Computed values

Q: What does a thermal average over PBEsol's bands (fitted to HSE06's, with spin-orbit coupling) give for Si-I?
A: The hole transport effective mass m*σ from HSE06 bands is 0.380 m₀.